Simulation summary

Hf₂SnSiO₈ [C2/m] by r2SCAN (remark: doubtful: two programs disagree under PBEsol) => incompressibility 235 GPa
PtRu [P4/mmm], +2.25% [100]/[001] shear strain by HSE06 (remark: without LO-TO splitting) => maximum zone-center phonon frequency (no LO-TO splitting) 212 cm-1